{"formula": "gas-phase protolysis Ti(N(CH3)2)2Cl2 + HI → Ti(N(CH3)2)2ClI + HCl", "xc": "ωB97X-D3(BJ)", "activation entropy ΔS‡ at 298 K and 1 bar for the singlet pathway from isolated reactants [J/(mol K)]": -158.2, "vibrational zero-point component of Δ‡H on the singlet PES referenced to the separated reactants [kJ mol⁻¹]": -2.1}
{"formula": "gas-phase protolysis WH2Cp2 + CH3C(O)OH → WH(CH3C(O)O)Cp2 + H2", "xc": "ωB97X-D3(BJ)", "activation entropy ΔS‡ at 298 K and 1 bar for the singlet pathway from isolated reactants [J/(mol K)]": -161.6, "vibrational zero-point component of Δ‡H on the singlet PES referenced to the separated reactants [kJ mol⁻¹]": -10.8}
{"formula": "abstraction reaction YCl3 + SiCl3 → YCl2 + SiCl4 in the gas phase", "xc": "ωB97X-D3(BJ)", "entropy of activation at 298 K and 1 bar (doublet pathway, from separated reactants) [J/(mol K)]": -178.9, "zero-point energy correction to the activation enthalpy from separated reactants (doublet pathway) [kJ mol⁻¹]": 1.7}
{"formula": "gas-phase ligand exchange SiH2(CH3)(N(CH3)2) + BH3 → SiH3N(CH3)2 + BH2CH3", "xc": "ωB97X-D3(BJ)", "activation entropy ΔS‡ at 298 K and 1 bar for the singlet pathway from isolated reactants [J/(mol K)]": -166.5, "vibrational zero-point component of Δ‡H on the singlet PES referenced to the separated reactants [kJ mol⁻¹]": 16.6}
{"formula": "bimolecular gas-phase exchange Mo(CH2CHCH2)4 + Si2H6 → MoH(CH2CHCH2)3 + CH2CHCH2SiH2SiH3", "xc": "ωB97X-D3(BJ)", "activation entropy ΔS‡ at 298 K and 1 bar for the singlet pathway from isolated reactants [J/(mol K)]": -151.2, "vibrational zero-point component of Δ‡H on the singlet PES referenced to the separated reactants [kJ mol⁻¹]": 3.2}
{"formula": "reaction of WCl5 with PH3 to form W(PH2)Cl4 and HCl in the gas phase", "xc": "ωB97X-D3(BJ)", "entropy of activation at 298 K and 1 bar (doublet pathway, from separated reactants) [J/(mol K)]": -150.2, "zero-point energy correction to the activation enthalpy from separated reactants (doublet pathway) [kJ mol⁻¹]": -0.7}
{"formula": "reaction of Sn(CH3)3Cl with HCl to form Sn(CH3)2Cl2 and CH4 in the gas phase", "xc": "ωB97X-D3(BJ)", "activation entropy ΔS‡ at 298 K and 1 bar for the singlet pathway from isolated reactants [J/(mol K)]": -145.1, "vibrational zero-point component of Δ‡H on the singlet PES referenced to the separated reactants [kJ mol⁻¹]": 1.7}
{"formula": "the gas-phase oxidative addition IrCp + CH3OH → IrH(CH3O)Cp", "xc": "ωB97X-D3(BJ)", "entropy of activation along the spin-triplet route from free reactants at 298 K (1 bar standard state) [J/(mol K)]": -169.2, "change in zero-point energy on going from the free reactants to the triplet transition state [kJ mol⁻¹]": -6.4}
{"formula": "gas-phase silylation Ru(Me-amd)2(CO)2 + SiH2Cl2 → Ru(Me-amd)(SiHCl2)(CO)2 + HMe-amd", "case": "HMe-amd: N,N'-dimethylacetamidine, Me-amd: N,N'-dimethylacetamidinate", "xc": "ωB97X-D3(BJ)", "activation entropy ΔS‡ at 298 K and 1 bar for the singlet pathway from isolated reactants [J/(mol K)]": -227.0, "vibrational zero-point component of Δ‡H on the singlet PES referenced to the separated reactants [kJ mol⁻¹]": 8.7}
{"formula": "gas-phase reaction of IrH(PF3)3 with NH3 giving the oxidative-addition product IrH2(NH2)(PF3)3", "xc": "ωB97X-D3(BJ)", "activation entropy ΔS‡ at 298 K and 1 bar for the singlet pathway from isolated reactants [J/(mol K)]": -156.5, "vibrational zero-point component of Δ‡H on the singlet PES referenced to the separated reactants [kJ mol⁻¹]": -2.3}
{"formula": "bimolecular gas-phase exchange MoOCl4 + GeH4 → MoH(O)Cl3 + GeH3Cl", "xc": "ωB97X-D3(BJ)", "activation entropy ΔS‡ at 298 K and 1 bar for the singlet pathway from isolated reactants [J/(mol K)]": -139.6, "vibrational zero-point component of Δ‡H on the singlet PES referenced to the separated reactants [kJ mol⁻¹]": 6.2}
{"formula": "reaction of SiBr2(OH)2 with H2O to form SiBr(OH)3 and HBr in the gas phase", "xc": "ωB97X-D3(BJ)", "activation entropy ΔS‡ at 298 K and 1 bar for the singlet pathway from isolated reactants [J/(mol K)]": -171.1, "vibrational zero-point component of Δ‡H on the singlet PES referenced to the separated reactants [kJ mol⁻¹]": 8.6}
{"formula": "the gas-phase protolysis Ru(OH)Cl3 + H2O → Ru(OH)2Cl2 + HCl", "xc": "ωB97X-D3(BJ)", "activation entropy ΔS‡ at 298 K and 1 bar for the singlet pathway from isolated reactants [J/(mol K)]": -158.9, "vibrational zero-point component of Δ‡H on the singlet PES referenced to the separated reactants [kJ mol⁻¹]": -1.7}
{"formula": "gas-phase abstraction ScCp2Cl + H → ScCp2 + HCl", "xc": "ωB97X-D3(BJ)", "entropy of activation at 298 K and 1 bar (doublet pathway, from separated reactants) [J/(mol K)]": -86.3, "zero-point energy correction to the activation enthalpy from separated reactants (doublet pathway) [kJ mol⁻¹]": 12.2}
{"formula": "gas-phase reaction of Ir(CH2CHCH2)(CO)2 with H2O giving the oxidative-addition product IrH(CH2CHCH2)(OH)(CO)2", "xc": "ωB97X-D3(BJ)", "activation entropy ΔS‡ at 298 K and 1 bar for the singlet pathway from isolated reactants [J/(mol K)]": -151.5, "vibrational zero-point component of Δ‡H on the singlet PES referenced to the separated reactants [kJ mol⁻¹]": -0.9}
{"formula": "reaction of RhCl3 with PH3 to form Rh(PH2)Cl2 and HCl in the gas phase", "xc": "ωB97X-D3(BJ)", "remark": "a ground state's spin is unsure", "entropy of activation along the spin-triplet route from free reactants at 298 K (1 bar standard state) [J/(mol K)]": -142.6, "change in zero-point energy on going from the free reactants to the triplet transition state [kJ mol⁻¹]": -1.0}
{"formula": "abstraction reaction RhH(CO)4 + CF3 → Rh(CO)4 + CHF3 in the gas phase", "xc": "ωB97X-D3(BJ)", "entropy of activation at 298 K and 1 bar (doublet pathway, from separated reactants) [J/(mol K)]": -143.1, "zero-point energy correction to the activation enthalpy from separated reactants (doublet pathway) [kJ mol⁻¹]": -0.5}
{"formula": "the gas-phase protolysis MoOCl3 + (CH3)3CNH2 → MoO((CH3)3CNH)Cl2 + HCl", "xc": "ωB97X-D3(BJ)", "entropy of activation at 298 K and 1 bar (doublet pathway, from separated reactants) [J/(mol K)]": -193.9, "zero-point energy correction to the activation enthalpy from separated reactants (doublet pathway) [kJ mol⁻¹]": -8.0}
{"formula": "gas-phase abstraction Cu(P(CH3)3)(acac) + H → Cu(CH3C(O)CHC(CH2)O)(P(CH3)3) + H2", "case": "acac: acetylacetonate", "xc": "ωB97X-D3(BJ)", "entropy of activation at 298 K and 1 bar (doublet pathway, from separated reactants) [J/(mol K)]": -93.1, "zero-point energy correction to the activation enthalpy from separated reactants (doublet pathway) [kJ mol⁻¹]": -6.5}
{"formula": "bimolecular gas-phase exchange MoO(CH3)3Cl + Al(CH3)3 → MoO(CH3)4 + Al(CH3)2Cl", "xc": "ωB97X-D3(BJ)", "activation entropy ΔS‡ at 298 K and 1 bar for the singlet pathway from isolated reactants [J/(mol K)]": -192.7, "vibrational zero-point component of Δ‡H on the singlet PES referenced to the separated reactants [kJ mol⁻¹]": 7.7}
{"formula": "gas-phase protolysis MgCp2 + HCOOH → Mg(HCOO)Cp + CpH", "xc": "ωB97X-D3(BJ)", "activation entropy ΔS‡ at 298 K and 1 bar for the singlet pathway from isolated reactants [J/(mol K)]": -158.4, "vibrational zero-point component of Δ‡H on the singlet PES referenced to the separated reactants [kJ mol⁻¹]": -10.6}
{"formula": "reaction of NbCl4I with HI to form NbCl3I2 and HCl in the gas phase", "xc": "ωB97X-D3(BJ)", "activation entropy ΔS‡ at 298 K and 1 bar for the singlet pathway from isolated reactants [J/(mol K)]": -153.1, "vibrational zero-point component of Δ‡H on the singlet PES referenced to the separated reactants [kJ mol⁻¹]": -2.6}
{"formula": "gas-phase reaction of Pt(CH2CHCH2)2 with HCl giving the oxidative-addition product PtH(CH2CHCH2)2Cl", "xc": "ωB97X-D3(BJ)", "activation entropy ΔS‡ at 298 K and 1 bar for the singlet pathway from isolated reactants [J/(mol K)]": -130.3, "vibrational zero-point component of Δ‡H on the singlet PES referenced to the separated reactants [kJ mol⁻¹]": 2.9}